Compound  Symmetry  Case  Functional  Remark  Result
the gas-phase reaction InMe2I → InMeI + Me  -  -  CCSD(T)//PBE0-D3(BJ)  not checked against measurements  enthalpy of bond dissociation at 298 K 256.3 kJ/mol
the Lu adatom on Lu-terminated C15 Al2Lu(100)  -  ideal cut, lowest-energy termination  PBEsol + transition-state theory with r²SCAN vibrations  the same calculation in r2SCAN missed its lab check on pure metals' adatoms; its lowest form is Lu on Al's site plus Al adatom; this ideal face wouldn't be stable in equilibrium  decimal logarithm of the defect diffusivity D<sub>def</sub> in cm²/s at 300 °C for the faster of two mutually perpendicular directions in the surface plane -11.0; stoichiometric-crystal log₁₀ of the surface mass-transport coefficient δD in cm³/s at 100 °C, along the easier of two perpendicular surface diffusion directions -30.4; stoichiometric-crystal log₁₀ of the surface mass-transport coefficient δD in cm³/s at 300 °C, along the easier of two perpendicular surface diffusion directions -23.2; stoichiometric-crystal log₁₀ of the surface mass-transport coefficient δD in cm³/s at 400 °C, along the easier of two perpendicular surface diffusion directions -21.3
perovskite compound BaSnO<sub>3</sub>  -  (001) film at +1% biaxial strain, space group Fmmm, pseudocubic axes a ≤ b  LDA  the same calculation in r2SCAN+rVV10 missed its lab check; its symmetry isn't settled; r2SCAN+rVV10 missed a lab check of how strain shifts anatase's soft mode  soft phonon frequency for polarization along a 129 cm-1; frequency of the b-polarised soft phonon 126 cm-1; wavenumber of the soft transverse optical phonon polarised along c 127 cm-1; Δε<sub>soft</sub>/ε<sub>ion</sub> along a 0.36; fractional soft-mode contribution to ε<sub>ion</sub> along b 0.38; soft-mode fraction of the ionic dielectric constant along c 0.39
a-InGaZnO (In:Ga:Zn = 5:1:6)  -  In atom (neighbours O at 2.02, 2.12, 2.14 and 2.39 Å; nearest metal Zn at 2.93 Å; 1.66 Å from the defect) with the most spin in its sphere at an O vacancy (charge +1; the missing O was bonded to 2 In and 2 Zn; nearest metals In at 1.7 Å, In at 2.1 Å, Zn at 2.4 Å, Zn at 2.7 Å and Zn at 2.9 Å)  HSE06 on r²SCAN geometries  a learned potential made the glass; it may ionize in a larger cell; this form is never the stable one in HSE06  s-orbital spin population in the atom's PAW sphere 0.120 electrons; p-projected spin density integrated over the atomic PAW sphere 0.073 electrons; d-orbital spin population in the atom's PAW sphere 0.007 electrons
gas-phase silylation MoO2(acac)2 + SiH4 → MoO2(SiH3)(acac) + Hacac  -  Hacac: acetylacetone (enol), acac: acetylacetonate  PBE0-D3(BJ)//ωB97X-D3(BJ)  not checked against measurements; a species has a lower, rearranged form  reaction enthalpy ΔH<sub>r</sub> (298 K) 84.4 kJ/mol
water attack on a Si(OH)<sub>3</sub>-CH<sub>2</sub>SiH<sub>3</sub> cluster representing SiC or SiCO with Si–C bond rupture in aqueous medium  -  4 additional explicit water molecules, pure water, associative mechanism  ωB97M-V/C-PCM//B3LYP-D4  this method missed its lab check; the change with temperature is unreliable  log10(k<sub>Eyring</sub>/s⁻¹) per bond at 80 °C in pure water -16.9; log10(k<sub>Eyring</sub>/s⁻¹) per bond at 160 °C in pure water -13.4
HfZrO<sub>4</sub>  Cmmm, #65  yttrium substituting for hafnium  HSE06  -  minimum Y–O interatomic distance in charge state +1 2.10 Å; off-centre displacement of the Y atom at charge +1 0.41 Å; minimum Y–O interatomic distance in charge state 0 2.16 Å; off-centre displacement of the Y atom at charge 0 0.14 Å; minimum Y–O interatomic distance in charge state -1 2.20 Å; off-centre displacement of the Y atom at charge -1 0.01 Å
gas-phase reaction TiCp(OMe)3 → Ti(OMe)3 + Cp  -  -  ωB97M(2)//PBE0-D3(BJ)  not checked against measurements  enthalpy of bond dissociation at 298 K 310.7 kJ/mol
amorphous HfO<sub>2</sub> with 6.7 OH groups/nm²  -  O atom (in CHO2; bonded to C, and to Hf of the surface; one of 2 alike) of reacted HCOOH (split into CHO2 (on Hf) and H (on O)), adsorption density 0.84 nm⁻²  r²SCAN ΔSCF on r²SCAN+rVV10 geometries  not checked against measurements; one small patch, and a learned potential made the glass; other products may be lower  O 1s core-level shift with respect to C-bound O in gaseous HCOOH -2.56 eV; O 1s XPS shift due to initial-state effects, relative to C-bound O in HCOOH vapor -0.47 eV; screening contribution to the O 1s binding energy shift with respect to O bound to C in gaseous HCOOH -2.09 eV
gaseous CHCCHO  -  10 Pa in N<sub>2</sub> diluent (100 Pa)  unimolecular rate theory on ωB97M-V//PBE0-D3(BJ)  this method missed its lab check on main-group rates; faster routes may be missing  log10 of the upper-bound overall first-order rate of one-step unimolecular decomposition in s⁻¹ at 100 °C -35.6; log10 of the upper-bound overall first-order rate of one-step unimolecular decomposition in s⁻¹ at 200 °C -24.8; log10 of the upper-bound overall first-order rate of one-step unimolecular decomposition in s⁻¹ at 300 °C -17.9; log10 of the upper-bound overall first-order rate of one-step unimolecular decomposition in s⁻¹ at 400 °C -13.2
amorphous InGaZnO<sub>4</sub> with a low mass density of 4.75 g cm⁻³  -  Zn atom (bonded to 4 O; 2.79 Å from the defect) at interstitial H (charge -1; as a hydroxyl; nearest metals Zn at 2.6 Å, In at 2.7 Å, Ga at 2.7 Å, Zn at 2.8 Å and Ga at 2.9 Å)  r2SCAN  such values missed their lab check; a learned potential made the glass; metals trap two of the electrons, and in HSE06 such forms are almost never as stable as charge +1; includes a lasting rearrangement of the glass  ⁶⁷Zn quadrupolar coupling constant C_Q -10.8 MHz; EFG asymmetry parameter η 0.60
TiSi<sub>2</sub>  Fddd, #70  Ru impurity, Δμ<sub>i</sub> ≤ 0 and vacancy E<sub>f</sub> ≥ 0 as the only bounds on the rich limits, no limits from other compounds  r2SCAN  this method missed its lab check; this route is in doubt  activation energy for Ti-vacancy-mediated diffusion at equilibrium under Ti-rich conditions, referenced to the most stable site 8.03 eV; equilibrium activation energy for diffusion by the Ti vacancy mechanism, relative to its most stable site (Si-rich limit) 6.44 eV
bare Pt(111)  -  (benzene)(1,3-cyclohexadiene)ruthenium adsorbed, 1.07 nm² cell, gas at 10 Pa  transition-state theory on r²SCAN+rVV10  a lower, reacted state exists; its electronic state is in doubt  common logarithm of the fraction of sites occupied by the intact molecule at equilibrium at 250 °C, disregarding reactions 0.0
pristine tungsten (100) surface  -  one impact of a neutral 8 eV He atom, normally incident, aimed 0.42 Å from a top-layer W atom and 1.76 Å from one 1.5 Å deep, substrate temperature 0 K, depths relative to the highest substrate atom, negative above it  r²SCAN molecular dynamics  one trajectory, not a mean  lattice kinetic energy of the slab at time 20.2 fs 0.49 eV; lattice kinetic energy of the slab at time 23.7 fs 0.49 eV; lattice kinetic energy of the slab at time 27.1 fs 0.47 eV; lattice kinetic energy of the slab at time 30.6 fs 0.45 eV; lattice kinetic energy of the slab at time 34 fs 0.42 eV; lattice kinetic energy of the slab at time 79.2 fs 0.13 eV
gas-phase dissociation Rh(MeCp)(CO)2 → Rh(MeCp)(CO) + CO  -  -  ωB97M-V//ωB97X-D3(BJ)  not checked against measurements; far from the other functionals; a ground state's spin is unsure  bond dissociation energy D_0 2.10 eV
Si  -  substitutional gallium impurity paired with a substitutional selenium impurity, defect charge of +1  r2SCAN  such values missed their lab check; one k-point can split like atoms by about 0.3 eV; the frozen core may make Si's shifts 10 to 20% too large  initial-state Si 2p core-level shift (CLS) in binding energy vs. pristine bulk, mean over 3 atoms 3.0 Å from the defect centre -0.06 eV; initial-state Si 2p core-level shift (CLS) in binding energy vs. pristine bulk, mean over 2 atoms 3.1 Å from the defect centre 1.20 eV; initial-state ΔBE(Si 2p) vs. defect-free crystal (single atom at r = 3.2 Å from defect center) 1.18 eV; initial-state Si 2p core-level shift (CLS) in binding energy vs. pristine bulk, mean over 5 atoms 4.1 Å from the defect centre 0.39 eV; initial-state Si 2p core-level shift (CLS) in binding energy vs. pristine bulk, mean over 3 atoms 4.8 Å from the defect centre 0.14 eV; initial-state Si 2p core-level shift (CLS) in binding energy vs. pristine bulk, mean over 3 atoms 5.0 Å from the defect centre 0.38 eV
MgO  -  phosphorus substituting for oxygen, neutral charge state with 1 unpaired electron  HSE06 (partly with r²SCAN force constants) + T-matrix and Boltzmann transport  the same calculation in r2SCAN missed its lab check; leaves out scattering by the defect's spin or reorientation; the change in the bonds probably reaches beyond the atoms calculated  critical defect concentration for a 10% drop in κ<sub>L</sub> at 300 K 1.4e+19 cm⁻³; critical defect concentration for a 50% drop in κ<sub>L</sub> at 300 K 2.1e+20 cm⁻³
regular Si-Si bond with added F near the interface of SiO2 on Si(001)  -  a-SiO<sub>2</sub> side of interface 2, d = 0.2 Å  r2SCAN  one site in one model; the passivant doesn't stay bonded at the defect; not checked against measurements  binding energy E<sub>b</sub> vs. F_i located 7.0 Å into the Si (E<sub>F</sub> at mid-gap of Si, positive = bound) 1.00 eV; E<sub>b</sub> (relative to F_i at 7.0 Å depth in Si, E<sub>F</sub> = E<sub>C</sub> of Si, positive if bound) 1.43 eV
bare In<sub>0.5</sub>Ga<sub>0.5</sub>As (001) slab with a c(4×4)β surface reconstruction  -  reaction 2 As (top layer) → As2(g) + a dimer vacancy (desorption of a group V dimer) at the two atoms of one dimer (bare As and bare As), central dimer of the block, 1.38 nm² surface cell  r²SCAN+rVV10  not checked against measurements; for the first to leave a perfect terrace; one random arrangement of the alloy  energy change of reaction, final state = separated products 3.75 eV
rutile TiO2 with 2 Sc for Ti and 1 O vacancy in 16 formula units  -  lowest arrangement found, stress-free, space group P1  r²SCAN+rVV10  not checked against measurements; the rutile cell can't hold a distortion that may lower it  average bond length at the Ti sites 1.936 Å; shortest Ti bond length 1.761 Å; effective coordination number (ECoN) of Ti 5.5; largest titanium shift from the ideal position 0.41 Å; average bond length at the Sc sites 2.089 Å; shortest Sc bond length 2.055 Å
intermediate in the aqueous oxidation of the Si-H bond of Si(OH)F2-H by HO2⁻  -  3 further explicit waters, etchant at 1 mol/L, multistep oxidation; at this point: adduct  ωB97M-V/SMD//B3LYP-D4  -  Si–H(leaving group) Wiberg bond index 0.79; charge of the central Si in Knizia's intrinsic atomic orbital scheme 1.72 e; leaving H atom charge (IAO) -0.27 e
Si adatom on TiSi(001) (FeB prototype, Si/Ti termination)  -  lowest-energy termination, no surface reconstruction  RPBE + transition-state theory with r²SCAN vibrations  the same calculation in r2SCAN missed its lab check on pure metals' adatoms; this ideal face wouldn't be stable in equilibrium  log10[D<sub>d</sub> (cm²/s)] along [010] at T = 300 °C -10.0
hydrogenated amorphous silicon nitride (SiN:H) with 20% H (modelled as Si44N62H26)  -  reaction Si-H + HBr → Si-Br + H2 of one molecule with one Si-H bond, at one 1.48 Å bond picked as typical, with the attacked Si bonded to 1 H and 3 N, and the leaving H to 1 Si  r²SCAN+rVV10  this method missed its lab check on reaction energies; the glass is a bond-switching model  final-state energy relative to the free reactant molecule and pristine glass (by-product in the gas phase, negative if exoergic) -0.08 eV
Mo4 cluster on Cu(111)  -  unreacted with the surface  PBEsol  the same calculation in r2SCAN+rVV10 missed its lab check  energy of the heaped or upright form less the flat-lying form 1.29 eV
hydroxylated wurtzite ZnO(0001), with 5.6 bridging OH per nm²  -  band of the O-H stretch of OH bonded to three Zn (one mode per cell) at the reacting site after the step O-H* + SiMe3(NMe2) → O-SiMe3* + HNMe2, 1.1 nm² cell  r²SCAN+rVV10  not checked against measurements; the slab has an unscreened polarization field; the product may have lower forms  infrared intensity per cell for polarization perpendicular to the surface 13 km/mol
amorphous indium-zinc oxide (1:5 In:Zn)  -  O atom (neighbours Zn at 1.95 Å (which has 4 O), Zn at 2.01 Å (4 O), Zn at 2.01 Å (4 O), In at 2.19 Å (5 O)), quenched, defect-free, sample ID 2  r²SCAN ΔSCF  not checked against measurements; a learned potential made the glass  ΔE<sub>B</sub>(O 1s) with respect to the pristine-film O average 0.08 eV
beta-Si<sub>3</sub>N<sub>4</sub>  P6<sub>3</sub>/m, #176  boron substituting for silicon paired with carbon substituting for nitrogen, charge +1, spin 1/2, on the N site with 3 Si at a mean 1.73 Å, about C1 symmetry, nucleus: Si with 3 N at 1.72 to 1.73 Å and 1 C at 1.88 Å, 1.88 Å from the atom with the most spin  PBEsol on HSE06 geometries  the isotropic part lacks core polarization  ²⁹Si Fermi contact term 29.4 MHz; anisotropic ²⁹Si hyperfine constant b (A∥ = a + 2b) -2.16 MHz
LaF3(0001)  -  reaction La* + 3 F* + 2 SiI4(g) → La vacancy + LaFI2(g) + 2 SiFI3(g) at a top La atom (originally bonded to 9 F), 1.33 nm² cell  RPBE//r²SCAN+rVV10  r2SCAN+rVV10 missed its lab check on which materials etch  energy change of the overall reaction per etched atom 2.31 eV
polar orthorhombic (Pca21) ZrO<sub>2</sub> with Sn on 25% of the cation sites  -  stress-free cell, one SQS of composition Zr<sub>24</sub>Sn<sub>8</sub>O<sub>64</sub>, uniform +P to -P reversal, polar ↔ spacer layers  r2SCAN  not checked against measurements  ferroelectric switching barrier 1.2 meV per formula unit; energy of the switched state relative to the initial state, with the dopant sites unchanged -6.6 meV per formula unit; spontaneous polarization P<sub>s</sub> (half the switched charge along c) 29.4 μC/cm²
gaseous Rh(MeCp)(C2H4)2⁻  -  doublet, anion of: bis(ethylene)(methylcyclopentadienyl)rhodium  ωB97X-D3(BJ)  the ion is at best metastable  net Hirshfeld charge on the Rh atom 0.32 e; MeCp Hirshfeld charge -0.58 e; Hirshfeld charge on each ethylene ligand -0.36 e; net Hirshfeld spin population at the Rh site 0.66; methylcyclopentadienyl Hirshfeld spin population 0.19; Hirshfeld spin population on each ethylene ligand 0.07
decomposition of adsorbed NO to N and O adatoms on the Si-terminated (10-11) face of hexagonal-phase MoSi<sub>2</sub>  -  -  RPBE//rev-vdW-DF2  -  activation energy from the adsorbed reactant 0.09 eV
gaseous Re(O)H  -  name: hydridooxorhenium  ωB97M-V without VV10//ωB97X-D3(BJ)  not checked against measurements; a ground state's spin is unsure  rotationally averaged electronic polarisability in the static limit 7.79 Å3